Simulation summary

Calculations on the reaction Mo(CO)6 → Mo(CO)5* + CO on dried amorphous SiO2 surface exposing strained Si sites (free OH density 1.4 nm⁻²) (supercell area of 1.45 nm²) with rev-vdW-DF2//r2SCAN+rVV10 (remark: not checked against measurements; one patch of a glass that a learned potential made; the slab has a lower form) yield a reaction energy (from the separated reactants to the adsorbed products) of 0.37 eV, a reaction energy (from the separated reactants to the separated products) of 0.67 eV and a desorption energy of the gaseous product of 0.31 eV.

Calculations on an O atom (bonded to 2 In and 1 Ga; 3.97 Å from the defect) at interstitial H (charge -1; as a hydroxyl; nearest metals In at 2.7 Å, In at 2.7 Å, In at 2.7 Å, In at 2.8 Å and In at 2.9 Å) in amorphous oxide of In and Ga in the atomic ratio 3:1 with r2SCAN (remark: not checked against measurements; a learned potential made the glass; it may ionize in a larger cell; metals trap two of the electrons, and in HSE06 such forms are almost never as stable as charge +1; without the cell's charged background, about 0.2 eV higher per unit of positive charge; with the core hole its sign may differ) yield an initial-state O 1s binding-energy shift (relative to its element's mean in the defect-free film) of 0.02 eV and an initial-state O 1s binding-energy shift (relative to the same atom without the defect) of 0.19 eV.

Calculations on Mo(C6H6)2 adsorbed on a full inhibitor layer of aniline (bound by aniline + OH* → C6H6N* + H2O; 4.5 per nm²), less one molecule per cell, on amorphous Al2O3 with 7.2 OH per nm² (1.11 nm² cell) with HSE06-D3(BJ)//r2SCAN+rVV10 (remark: not checked against measurements; a structure isn't fully relaxed; one patch of a glass that a learned potential made; the slab has a lower form) yield a molecular adsorption energy (negative if bound) of -0.75 eV.

With rev-vdW-DF2, we obtain for the HCO adsorbate on a Ni/Si-terminated NiSi(010) slab (bulk axes b < a < c) a shortest bond from adsorbate C to surface Si of 1.86 Å, a shortest bond from adsorbate C to surface Ni of 2.11 Å, a shortest bond from adsorbate O to surface Si of 1.69 Å, a C-H bond length within the adsorbate of 1.10 Å and a C-O bond length within the adsorbate of 1.38 Å.

Calculations on monoclinic HfO2, space group P21/c, doped with lanthanum (6.25% of cation sites) and containing 1.56% compensating oxygen vacancies (Hf30La2O63 SQS supercell, one configuration, matched to the polar phase's (001) plane at +3% biaxial strain, own lowest-energy orientation) with r2SCAN+rVV10 yield a volume per cation site of 35.48 Å³ and a mean in-plane stress (positive if tensile) of 3.4 GPa.

Calculations on the reaction MoCl5 → MoCl4* + Cl* at a full inhibitor layer of acetic acid (bound by AcOH + OH* → C2H3O2* + H2O; 4.5 per nm²) on hydroxylated m-ZrO2(-111) with 4.5 bridging OH/nm² (supercell area of 1.33 nm²) with HSE06-D3(BJ)//r2SCAN+rVV10 (remark: not checked against measurements; a higher saddle may lie on the way; an unconfirmed saddle; other bonds change too) yield a transition-state energy (relative to the separated reactants) of 0.10 eV, an activation barrier (from the adsorbed state) of 0.98 eV and a shift of the transition-state energy by the inhibitor (inhibited less uninhibited surface, each at its best site) of 3.52 eV.

Calculations on one NH3 molecule in non-crystalline sp² BN (bottleneck of one cell, ring atoms: 8 B and 8 N, center to nearest atom of unperturbed glass: 1.71 Å, shortest contact: 1.95 Å for H–B) with r2SCAN+rVV10 (remark: not checked against measurements; the glass is a bond-switching model; for the intact gas, which may also react with the glass; a lower path may be missing) yield a barrier to permeation (highest point of the easiest path through the glass, relative to the free gas) of 2.38 eV, a barrier to diffusion (highest point of the easiest path through the glass, relative to the lowest site) of 5.26 eV and a zero-point correction to the barrier to permeation of 0.16 eV.

Calculations on oxygen vacancy in amorphous In–Ga–O (In:Ga = 1:5) (180-atom supercell, sample 1) with HSE06 (relaxed in HSE06) + transition-state theory with r2SCAN prefactors (remark: a learned potential made the glass; not checked against measurements) yield an activation energy of the defect's diffusivity (charge +2, 100 to 400 °C) of 1.59 eV and a log10 of the diffusivity's Arrhenius prefactor in cm²/s (charge +2, 100 to 400 °C) of -1.8.

Calculations on the gas-phase dissociative electron attachment e⁻ + MgCpBr → MgCp⁻ + Br with r2SCAN-D4//ωB97X-D3(BJ) (remark: not checked against measurements) yield a thermochemical threshold energy at 0 K of 3.53 eV.

Calculations on Pca2_1 Hf0.5Zr0.5O2:W with 6.25% W and 3.12% charge-compensating vacancies, both on the cation sublattice (σ = 0, Zr15Hf14W2O64 SQS (one configuration), monodomain, direction 1 = longest axis, direction 3 = +P defined from the fluorite structure) with PBEsol (remark: not checked against measurements) yield an elastic constant C11 of 323 GPa, an elastic constant C22 of 345 GPa, an elastic constant C33 of 332 GPa, an elastic constant C23 of 114 GPa, an elastic constant C13 of 94 GPa and an elastic constant C12 of 128 GPa.

Calculations on I in place of one Co atom 3.8 Å below the Si-terminated CoSi2(111) surface with r2SCAN+rVV10 on rescaled rev-vdW-DF2 geometries (remark: the same calculation in rev-vdW-DF2 missed its lab check on pure metals; the thin clean slab is slightly more stable with its upper planes slid) yield a substitution energy (I taken from gaseous HI minus ½ H2, Co returned to ferromagnetic solid Co) of 4.86 eV.

Calculations on GaMe3 adsorbed on chlorinated monoclinic HfO2(-111), with 2.3 terminal Cl and 6.9 bridging Cl per nm² (undissociated, 0.76 molecules/nm²) with r2SCAN+rVV10 yield a net Bader charge on the adsorbate of -0.02 e and a vacuum level shift on adsorption of 0.20 eV.